DFT results

transition-state theory on rev-vdW-DF2//r²SCAN+rVV10 predicts that the reaction Ru(tmm)(CO)3 → Ru(tmm)(CO)2* + CO (Ru(tmm)(CO)3 = tricarbonyl(trimethylenemethane)ruthenium) on β-Si3N4(0001) with mixed OH/NH termination (6.0 and 6.0 groups per nm², respectively) (1.50 nm² cell, gas at 10 Pa) (remark: this method missed its lab check on sticking probabilities; the slab has a lower form; with estimated vibrations) has a log10 of the net rate per site in s⁻¹, ignoring competing reactions (150 °C) of -15.4, a log10 of the net rate per site in s⁻¹, ignoring competing reactions (250 °C) of -12.5, a log10 of the net rate per site in s⁻¹, ignoring competing reactions (350 °C) of -10.5 and a log10 of the net rate per site in s⁻¹, ignoring competing reactions (450 °C) of -9.0.

transition-state theory on optB88-vdW//r²SCAN+rVV10 gives the reaction Ru(tmm)(CO)3 → Ru(tmm)(CO)2* + CO (Ru(tmm)(CO)3 = tricarbonyl(trimethylenemethane)ruthenium) at a full inhibitor layer of acetic acid (bound by AcOH + OH* → C2H3O2* + H2O; 5.7 per nm²) on wurtzite CoO(0001) with 5.7 bridging OH per nm² (a model of cobalt's native oxide) (1.40 nm² cell, gas at 10 Pa) (remark: not checked against measurements; from a constrained structure, not a true saddle; the final products' energy is unknown; this method nearly closes the oxide's gap; with estimated vibrations) a log10 of the net rate per site in s⁻¹, ignoring competing reactions (150 °C) of -57.4, a log10 of the net rate per site in s⁻¹, ignoring competing reactions (250 °C) of -46.5 and a log10 of the net rate per site in s⁻¹, ignoring competing reactions (350 °C) of -39.2.

transition-state theory on ωB97M-V//r²SCAN+rVV10 gives the reaction [C2H3O2]* + Hf(NMe2)4 → NMe2* + [C2H3O2]Hf(NMe2)3 (Hf(NMe2)4 = tetrakis(dimethylamido)hafnium) at a full inhibitor layer of acetic acid (bound by AcOH + OH* → C2H3O2* + H2O; 0.7 per nm²) on SiOCH model surface of methylated a-SiO2 (2.8 Si-CH3/nm², 1.4 OH/nm²) (1.45 nm² cell, gas at 10 Pa) (remark: not checked against measurements; a higher saddle may lie on the way; an unconfirmed saddle; one patch of a glass that a learned potential made; the by-product is still bonded; the slab may have a lower form; with estimated vibrations) a log10 of the net rate per site in s⁻¹, ignoring competing reactions (150 °C) of -7.6, a log10 of the net rate per site in s⁻¹, ignoring competing reactions (250 °C) of -7.2 and a log10 of the net rate per site in s⁻¹, ignoring competing reactions (350 °C) of -6.9.

transition-state theory on optB88-vdW//r²SCAN+rVV10 predicts that the reaction O-H* + CoCp(CO)2 → O-Co(CO)2* + CpH (CoCp(CO)2 = dicarbonyl(cyclopentadienyl)cobalt) on a-Al2O3 (7.2 OH/nm²) (1.11 nm² cell, gas at 10 Pa) (remark: r2SCAN+rVV10 missed its lab check on sticking probabilities; includes a surface proton's move; one patch of a glass that a learned potential made; the slab has a lower form) has a log10 of the net rate per site in s⁻¹, ignoring competing reactions (150 °C) of -4.6, a log10 of the net rate per site in s⁻¹, ignoring competing reactions (250 °C) of -3.9, a log10 of the net rate per site in s⁻¹, ignoring competing reactions (350 °C) of -3.5 and a log10 of the net rate per site in s⁻¹, ignoring competing reactions (450 °C) of -3.1.

transition-state theory on HSE06-D3(BJ)//r²SCAN+rVV10 predicts that the reaction O-H* + SiMe3(NMe2) → O-SiMe3* + HNMe2 (SiMe3(NMe2) = (dimethylamino)trimethylsilane) on aminated monoclinic HfO2(001), with 3.8 bridging NH2 and 3.8 bridging OH per nm² (1.06 nm² cell, gas at 10 Pa) (remark: r2SCAN+rVV10 missed its lab check on sticking probabilities; a lower path may exist; the slab has a lower form; with estimated vibrations) has a log10 of the net rate per site in s⁻¹, ignoring competing reactions (150 °C) of -19.5, a log10 of the net rate per site in s⁻¹, ignoring competing reactions (250 °C) of -16.3, a log10 of the net rate per site in s⁻¹, ignoring competing reactions (350 °C) of -14.1 and a log10 of the net rate per site in s⁻¹, ignoring competing reactions (450 °C) of -12.4.

transition-state theory on rev-vdW-DF2//r²SCAN+rVV10 predicts that the reaction [C2H5O]* + Ru(tmm)(CO)3 → [C2H5O]Ru(tmm)(CO)2* + CO (Ru(tmm)(CO)3 = tricarbonyl(trimethylenemethane)ruthenium) at a full inhibitor layer of ethanol (bound by EtOH + OH* → C2H5O* + H2O; 4.7 per nm²), less one molecule per cell, on amorphous Ta2O5 with 4.7 OH per nm² (1.27 nm² cell, gas at 10 Pa) (remark: not checked against measurements; an unconfirmed saddle; one patch of a glass that a learned potential made; the slab has a lower form; with estimated vibrations) has a log10 of the net rate per site in s⁻¹, ignoring competing reactions (150 °C) of -18.2, a log10 of the net rate per site in s⁻¹, ignoring competing reactions (250 °C) of -15.0 and a log10 of the net rate per site in s⁻¹, ignoring competing reactions (350 °C) of -12.8.

transition-state theory on optB88-vdW//r²SCAN+rVV10 gives the reaction Mo(cht)(CO)3 → Mo(cht)(CO)2* + CO (Mo(cht)(CO)3 = tricarbonyl(cycloheptatriene)molybdenum) on AlN(0001) with 0.75 ML NH2 + 0.25 ML NH3 on the surface Al atoms (1.00 nm² cell, gas at 10 Pa) (remark: r2SCAN+rVV10 missed its lab check on sticking probabilities; the polar slab has an unscreened field) a log10 of the net rate per site in s⁻¹, ignoring competing reactions (150 °C) of -12.2, a log10 of the net rate per site in s⁻¹, ignoring competing reactions (250 °C) of -10.1, a log10 of the net rate per site in s⁻¹, ignoring competing reactions (350 °C) of -8.6 and a log10 of the net rate per site in s⁻¹, ignoring competing reactions (450 °C) of -7.5.

transition-state theory on rev-vdW-DF2//r²SCAN+rVV10 gives the reaction MoCl5 → MoCl4* + Cl* at a full inhibitor layer of 2,2,6,6-tetramethyl-3,5-heptanedione (enol) (bound by Hthd → C11H19O2* + ½ H2; 1.3 per nm²) on bare W(110) surface (1.48 nm² cell, gas at 10 Pa) (remark: not checked against measurements; from a constrained structure, not a true saddle; other bonds change too; with estimated vibrations) a log10 of the net rate per site in s⁻¹, ignoring competing reactions (250 °C) of 4.1, a log10 of the net rate per site in s⁻¹, ignoring competing reactions (400 °C) of 4.1 and a log10 of the net rate per site in s⁻¹, ignoring competing reactions (550 °C) of 4.0.

transition-state theory on r²SCAN+rVV10 predicts that the reaction aniline → C6H6N* + H* (by C-H scission, on the surface's metal atoms) on O-precovered Ru(0001) (θ = 0.25 ML, hcp hollows, 2×2 structure) (1.01 nm² cell, gas at 10 Pa) (remark: this method missed its lab check on sticking probabilities; assumes that the H is carried off) has a log10 of the net rate per site in s⁻¹, ignoring competing reactions (150 °C) of 1.7, a log10 of the net rate per site in s⁻¹, ignoring competing reactions (250 °C) of 3.7, a log10 of the net rate per site in s⁻¹, ignoring competing reactions (350 °C) of 4.2 and a log10 of the net rate per site in s⁻¹, ignoring competing reactions (450 °C) of 3.9.

transition-state theory on HSE06-D3(BJ)//r²SCAN+rVV10 predicts that the reaction [C4H9O3P]H* + Hf(NMe2)4 → [C4H9O3P]Hf(NMe2)3* + HNMe2 (Hf(NMe2)4 = tetrakis(dimethylamido)hafnium) at a full inhibitor layer of butylphosphonic acid (bound by BuPO3H2 + OH* → PC4H10O3* + H2O; 5.6 per nm²), less one molecule per cell, on Cu2O(100) with 5.6 bridging OH/nm² (model of native copper oxide) (1.43 nm² cell, gas at 10 Pa) (remark: not checked against measurements; a higher saddle may lie on the way; a surface atom is drawn up, over an unknown barrier; from a constrained structure, not a true saddle; includes a rearrangement of the surface; its electronic state is in doubt; other bonds change too; the reference layer relaxed to a lower form; the top may be a constrained point on the way into the layer; with estimated vibrations) has a log10 of the net rate per site in s⁻¹, ignoring competing reactions (150 °C) of -31.9, a log10 of the net rate per site in s⁻¹, ignoring competing reactions (250 °C) of -26.8 and a log10 of the net rate per site in s⁻¹, ignoring competing reactions (350 °C) of -23.3.

transition-state theory on r²SCAN+rVV10 gives the reaction O-[C3H9Si]* + Ru(EtCp)2 → O-Ru(EtCp)* + [C3H9Si]EtCp (Ru(EtCp)2 = bis(ethylcyclopentadienyl)ruthenium) at a full inhibitor layer of (dimethylamino)trimethylsilane (bound by SiMe3(NMe2) + H* → SiC3H9* + C2H7N; 3.4 per nm²), less one molecule per cell, on a-TiO2 (4.1 OH/nm²) (1.46 nm² cell, gas at 10 Pa) (remark: not checked against measurements; one patch of a glass that a learned potential made; with estimated vibrations) a log10 of the net rate per site in s⁻¹, ignoring competing reactions (150 °C) of -39.5, a log10 of the net rate per site in s⁻¹, ignoring competing reactions (250 °C) of -32.3 and a log10 of the net rate per site in s⁻¹, ignoring competing reactions (350 °C) of -27.4.

transition-state theory on optB88-vdW//r²SCAN+rVV10 gives the reaction O-H* + MoO2Cl2 → O-MoO2Cl* + HCl at a full inhibitor layer of (dimethylamino)trimethylsilane (bound by SiMe3(NMe2) + H* → SiC3H9* + C2H7N; 2.5 per nm²), less one molecule per cell, on amorphous Si2N2O with 1.7 NH2, 3.4 OH and 3.4 NH per nm² (1.18 nm² cell, gas at 10 Pa) (remark: not checked against measurements; its edge-sharing tetrahedra may be unusually reactive; one patch of a glass that a learned potential made; the slab has a lower form; with estimated vibrations) a log10 of the net rate per site in s⁻¹, ignoring competing reactions (250 °C) of 4.1, a log10 of the net rate per site in s⁻¹, ignoring competing reactions (400 °C) of 3.2 and a log10 of the net rate per site in s⁻¹, ignoring competing reactions (550 °C) of 2.4.

transition-state theory on optB88-vdW//r²SCAN+rVV10 predicts that the reaction imidazole → C3H3N2* + H* (by C-H scission, on the surface's metal atoms) on clean (100)-oriented TiN surface (1.16 nm² cell, gas at 10 Pa) (remark: r2SCAN+rVV10 missed its lab check on sticking probabilities; assumes that the H is carried off; its electronic state is in doubt) has a log10 of the net rate per site in s⁻¹, ignoring competing reactions (150 °C) of 0.5, a log10 of the net rate per site in s⁻¹, ignoring competing reactions (250 °C) of 0.5, a log10 of the net rate per site in s⁻¹, ignoring competing reactions (350 °C) of 0.5 and a log10 of the net rate per site in s⁻¹, ignoring competing reactions (450 °C) of 0.4.

transition-state theory on r²SCAN+rVV10 predicts that the reaction C5H7O2* + H2 → Hacac + H* at a full inhibitor layer of acetylacetone (enol) (bound by Hacac → C5H7O2* + ½ H2; 2.7 per nm²) on bare Cu(111) surface (1.48 nm² cell, gas at 10 Pa) (remark: this method missed its lab check on layers' densities and losses) has a log10 of the net rate per site in s⁻¹, ignoring competing reactions (150 °C) of -3.1, a log10 of the net rate per site in s⁻¹, ignoring competing reactions (250 °C) of -2.0, a log10 of the net rate per site in s⁻¹, ignoring competing reactions (350 °C) of -1.3 and a log10 of the net rate per site in s⁻¹, ignoring competing reactions (450 °C) of -0.7.

transition-state theory on optB88-vdW//r²SCAN+rVV10 predicts that the reaction O-H* + SiMe3(NMe2) → O-SiMe3* + HNMe2 (SiMe3(NMe2) = (dimethylamino)trimethylsilane) on hydroxylated m-ZrO2(-111) with 4.5 bridging OH/nm² (1.33 nm² cell, gas at 10 Pa) (remark: r2SCAN+rVV10 missed its lab check on sticking probabilities; includes a rearrangement of the surface) has a log10 of the net rate per site in s⁻¹, ignoring competing reactions (150 °C) of -0.1, a log10 of the net rate per site in s⁻¹, ignoring competing reactions (250 °C) of -0.6, a log10 of the net rate per site in s⁻¹, ignoring competing reactions (350 °C) of -1.0 and a log10 of the net rate per site in s⁻¹, ignoring competing reactions (450 °C) of -1.2.

transition-state theory on rev-vdW-DF2//r²SCAN+rVV10 predicts that the reaction HfCp2Me2 → Hf(C5H5)2Me* + Me* (with further changes of bonds; HfCp2Me2 = bis(cyclopentadienyl)dimethylhafnium) on bare TiSi2 (C54) (001) (1.57 nm² cell, gas at 10 Pa) (remark: this method missed its lab check on sticking probabilities; a lower path may exist; a lower, reacted state exists; other bonds change too; the product can fall back, so it assumes a further step that takes 1 s; the slab has a lower form; with estimated vibrations) has a log10 of the net rate per site in s⁻¹, ignoring competing reactions (150 °C) of -3.0, a log10 of the net rate per site in s⁻¹, ignoring competing reactions (250 °C) of -4.3, a log10 of the net rate per site in s⁻¹, ignoring competing reactions (350 °C) of -6.0 and a log10 of the net rate per site in s⁻¹, ignoring competing reactions (450 °C) of -7.3.

transition-state theory on rev-vdW-DF2//r²SCAN+rVV10 predicts that the reaction Mo(NtBu)2(NMe2)2 → Mo(NtBu)2(NMe2)* + NMe2* (Mo(NtBu)2(NMe2)2 = bis(tert-butylimido)bis(dimethylamido)molybdenum) at a full inhibitor layer of pyridine (bound by pyridine → C5H4N* + ½ H2; 4.6 per nm²) on bare Mo(110) surface (1.54 nm² cell, gas at 10 Pa) (remark: not checked against measurements; from a constrained structure, not a true saddle; the final products' energy is unknown; with estimated vibrations) has a log10 of the net rate per site in s⁻¹, ignoring competing reactions (150 °C) of -52.9, a log10 of the net rate per site in s⁻¹, ignoring competing reactions (250 °C) of -44.2 and a log10 of the net rate per site in s⁻¹, ignoring competing reactions (350 °C) of -38.3.

transition-state theory on optB88-vdW//r²SCAN+rVV10 predicts that the reaction Hf(NMe2)4 → Hf(NMe2)3* + NMe2* (Hf(NMe2)4 = tetrakis(dimethylamido)hafnium) at a full inhibitor layer of acetylacetone (enol) (bound by Hacac → C5H7O2* + ½ H2; 2.7 per nm²) on bare Co(0001) surface (1.47 nm² cell, gas at 10 Pa) (remark: not checked against measurements; a structure isn't fully relaxed; from a constrained structure, not a true saddle; the final products' energy is unknown; with estimated vibrations) has a log10 of the net rate per site in s⁻¹, ignoring competing reactions (150 °C) of -39.1, a log10 of the net rate per site in s⁻¹, ignoring competing reactions (250 °C) of -32.6 and a log10 of the net rate per site in s⁻¹, ignoring competing reactions (350 °C) of -28.2.